Simulation summary

Formula, Space group, Functional, Result
AgAsO₅V, "C2/c, No. 15", r2SCAN+U, minimum As–O interatomic distance 1.69 angstrom; minimum V–O interatomic distance 1.82 angstrom; minimum Ag–O interatomic distance 2.42 angstrom
GaSb₂Sc₅, "I4/mcm, No. 140", DFT-r2SCAN, nearest-neighbour spacing d(Ga–Ga) 2.84 angstrom; nearest-neighbour spacing d(Sc–Sc) 2.84 angstrom; minimum Sc–Ga interatomic distance 2.88 angstrom; minimum Sc–Sb interatomic distance 2.91 angstrom
Ba3Sr2Ca7, P2/m, DFT-r2SCAN, nearest-neighbour spacing d(Ca–Ca) 3.77 angstrom; minimum Sr–Ca interatomic distance 3.81 angstrom; minimum Ba–Ca interatomic distance 3.91 angstrom; nearest-neighbour spacing d(Ba–Ba) 4.15 angstrom
AmCl₁₈KNb₆, "R3, No. 146", r2SCAN+rVV10, minimum Nb–Cl interatomic distance 2.44 angstrom; minimum Am–Cl interatomic distance 2.74 angstrom; minimum K–Cl interatomic distance 3.32 angstrom